First-principles data

r2SCAN+rVV10//rev-vdW-DF2 predicts that the surface reaction CHCHCHCHCC_ads → CCHCHCHCC_ads + H_ads on single-crystal Rh(100) (remark: the same calculation in rev-vdW-DF2 missed its lab check) has an activation energy from the adsorbed reactant of 0.61 eV.
rev-vdW-DF2 predicts that the reaction Ru(C6H6)(chd)* → Ru(C6H6)* + chd* on Ru(10-15) precovered with 5.9 NH per nm² (1.69 nm² cell, chd: 1,3-cyclohexadiene) (remark: this method missed its lab check on clean surfaces' barriers; the layer rearranges into a higher form than its reference, and a lower one may exist; the barrier may be far too high, as the path may not begin at the reactant's lowest pose; the search may have missed a lower arrangement of the layer; DFT didn't follow the whole path) has an activation energy from the adsorbed reactant of 0.98 eV.
optB88-vdW//rev-vdW-DF2 predicts that the surface reaction CH2CHCHC_ads → CHCHCHC_ads + H_ads on single-crystal Ir(100) (remark: the same calculation in rev-vdW-DF2 missed its lab check) has an activation energy from the adsorbed reactant of 0.31 eV.